DFT results

r2SCAN+rVV10 predicts that a surface Mo atom (bonded to H, O and 10 Mo; 1.2 Å below the adsorbate-free surface's top heavy atom) beside reacted BuSH (split into C4H9S (on Mo) and H (on Mo)) on Mo(110), with half a layer of O in threefold hollows (2×1) (coverage 0.89 per nm²) (remark: other products may be lower) has an internuclear distance of the molybdenum-hydrogen bond of 1.98 Å, an internuclear distance of the molybdenum-oxygen bond of 2.04 Å, a minimum bond distance r_min(Mo–Mo) of 2.60 Å and a max. Mo-Mo bond distance of 3.21 Å.